Computed values

HISS predicts that a normal Al–O bond near the Al<sub>2</sub>O<sub>3</sub>/Ge interface on the (001) face (0.9 Å into the amorphous Al2O3 from interface 1, the upper (001) face of Ge against Al2O3, total charge 0, reaction: Al-O + H2O → Al-OH + H-O) (remark: one path at one site in one model; an end point may not be fully relaxed; the end is hardly a minimum; not checked against measurements) has a formation energy of the final state from the neutral site and gas-phase H<sub>2</sub>O of 0.22 eV.